When a surface Zr atom (bonded to 6 O, and to O of the adsorbate; 1.7 Å below the adsorbate-free surface's top heavy atom) beside intact adsorbed iPrOH on hydroxylated m-ZrO2(-111) slab with 4.5 bridge-bonded OH per nm² of surface (coverage 0.75 per nm²) is calculated with r2SCAN ΔSCF on r2SCAN+rVV10 geometries (remark: its lab check passed, but had no case like this; a bond of the surface opens; less sure for a transition metal in a compound), the XPS chemical shift of Zr 3d5/2 from the substrate component is 0.05 eV, the initial-state component of the Zr 3d5/2 binding energy shift with respect to the substrate line is -0.02 eV and the final-state component of the Zr 3d5/2 CLS (referenced to the substrate line) is 0.07 eV.

When a Zr atom (in C8H24N4Zr; bonded to 4 N, and to Cl of the surface) of reacted Zr(NMe2)4 (split into C6H18ClN3Zr (with Cl from the slab, with no bond to the surface) and C2H6N (on Si)) on (2×1)-reconstructed Si(100) surface with each dimer atom capped by one Cl (coverage 0.85 per nm²) is calculated with HSE06 ΔSCF on r2SCAN+rVV10 geometries (remark: not checked against measurements; other products may be lower; less sure for a transition metal in a compound), the core-level Zr 3d5/2 binding-energy shift (relative to Zr bonded to 4 N in gaseous Zr(NMe2)4) is 0.52 eV.

When a Zr atom (bonded to 4 N, and to 2 O of the surface) of intact adsorbed Zr(NMe2)4 on hydroxylated monoclinic HfO2(-111), with 2.3 terminal OH and 2.3 bridging OH per nm² (coverage 0.76 per nm²) is calculated with HSE06 ΔSCF on r2SCAN+rVV10 geometries (remark: not checked against measurements; at best metastable, as a reacted form is lower; less sure for a transition metal in a compound), the core-level Zr 3d5/2 binding-energy shift (relative to Zr bonded to 4 N in gaseous Zr(NMe2)4) is 0.85 eV.

When a Zr atom (in C9H17N2O3Zr; bonded to 2 N and 5 C, and to O of the surface) of the adsorbed product of the step O-Zr(C5H5)(NMe2)2* + O3 → O-Zr(C5H5)(NMe2)(NMeCH2-OOOH)* (earlier: ZrCp(NMe2)3 binds at O-H and loses NMe2 as HNMe2) on α-cristobalite SiO2(101) with 4.9 single silanols per nm² (coverage 0.61 per nm²) is calculated with r2SCAN ΔSCF on r2SCAN+rVV10 geometries (remark: not checked against measurements; the product may have lower forms; less sure for a transition metal in a compound), the core-level Zr 3d5/2 binding-energy shift (relative to Zr bonded to 3 N and 5 C in gaseous ZrCp(NMe2)3) is 1.35 eV, the initial-state part of the Zr 3d5/2 shift (relative to Zr bonded to 3 N and 5 C in gaseous ZrCp(NMe2)3) is 1.79 eV and the final-state (screening) part of the Zr 3d5/2 shift (relative to Zr bonded to 3 N and 5 C in gaseous ZrCp(NMe2)3) is -0.44 eV.